Simulation summary

gas-phase reaction WEt6 + NH3 → WEt5(NH2) + C2H6 | transition-state theory on PBE0-D3(BJ) (remark: not checked against measurements; the barrier from the reactants' complex may be much higher) | log10 of the rate per molecule in s⁻¹ under 100 Pa of the co-reactant (200 °C): -5.1 | log10 of the rate per molecule in s⁻¹ under 100 Pa of the co-reactant (300 °C): -3.8 | log10 of the rate per molecule in s⁻¹ under 100 Pa of the co-reactant (400 °C): -2.8
a-InGaZnO4 cooled at a rate of 270 × 10¹² K/s, Zn atom (bonded to 5 O; 3.64 Å from the defect) at interstitial H (charge -1; as H on metal; nearest metals Zn at 1.7 Å, In at 1.8 Å, Ga at 2.5 Å, Zn at 3.3 Å and Zn at 3.3 Å) | r²SCAN (remark: such values missed their lab check; a learned potential made the glass; usually not the lowest form at this charge; the sign means little, as η is near 1) | quadrupole coupling C_Q of ⁶⁷Zn: 6.5 MHz | field-gradient asymmetry η: 0.96
Si(111), with one H on each top Si atom, etch step (*Si)3Si• + Cl2(g) → (*Si)3SiCl + Cl(g) (the dangling bond taking Cl from Cl2), 1.15 nm² cell | r²SCAN+rVV10 (remark: not checked against measurements; without the halogen atom's spin-orbit coupling) | adsorption energy before reaction (negative if bound): -0.26 eV
amorphous GaZnO_x (Ga/Zn = 1/5), O atom (bonded to 1 Ga and 3 Zn; 2.57 Å from the defect) at an O vacancy (charge 0; the missing O was bonded to 1 Ga and 2 Zn; nearest metals Ga at 1.6 Å, Zn at 1.7 Å, Zn at 2.4 Å, Zn at 2.8 Å and Zn at 2.8 Å) | r²SCAN (remark: such values missed their lab check; a learned potential made the glass) | quadrupole coupling C_Q of ¹⁷O: 2.17 MHz | field-gradient asymmetry η: 0.05
α-cristobalite SiO2(101) slab terminated by 4.9 single Si–OH groups per nm² of surface, etch step (*O)3SiF + MeOH(g) → (*O)2SiF(OCH3) + *OH (MeOH breaking the Si-O back bond), simulation cell of 1.63 nm² | transition-state theory on RPBE//r²SCAN+rVV10 (remark: r2SCAN+rVV10 missed its lab check on barriers; a higher saddle may lie on the way) | log10 of the rate of crossing the barrier in s⁻¹ (from the gas at 1 Torr, per free site, 250 °C): -13.6 | log10 of the rate of crossing the barrier in s⁻¹ (from the gas at 1 Torr, per free site, 600 °C): -7.4 | log10 of the rate constant of crossing the barrier in s⁻¹ (from the adsorbed state, 25 °C): -18.8 | log10 of the rate constant of crossing the barrier in s⁻¹ (from the adsorbed state, 250 °C): -5.5 | log10 of the rate constant of crossing the barrier in s⁻¹ (from the adsorbed state, 600 °C): 1.5
shorted MIM capacitor with a wurtzite Al0.67Sc0.33N(0001) dielectric and Pt(111) electrodes, 8 cation planes thick, ordered alloy with zigzag chains of the rarer cation, fcc Pt strained to fit the film, abrupt single-domain model, with 1/3 H added for each outermost cation at its top interface, polarized away from the top interface, at the interface that the polarization points away from | r²SCAN+rVV10 (remark: not checked against measurements) | areal density of N-H bonds: 3.6 per nm² | shortest length of N-H bonds: 1.05 Å | mean length of N-H bonds: 1.05 Å
NiAl (#221), suspended (100)-oriented film, 0.72 nm in thickness,, 5 atomic planes, Al termination on each side, ordered N adsorption on the top surface at 6.1 atoms nm⁻², [011] transport at 300 K | r²SCAN (remark: not checked against measurements) | ballistic conductance per width (Fermi level shifted by -0.2 eV): 7.96 G₀/nm | ballistic conductance per width (Fermi level shifted by -0.1 eV): 7.26 G₀/nm | ballistic conductance per width (Fermi level shifted by +0.1 eV): 7.57 G₀/nm | ballistic conductance per width (Fermi level shifted by +0.2 eV): 7.74 G₀/nm
CH3CH2OH* + F* → CH3CH2O* + HF* on Mo(110) | rev-vdW-DF2 (remark: this method missed its lab check; a lower minimum lies just before the saddle) | activation barrier from the separately adsorbed reactants: 0.41 eV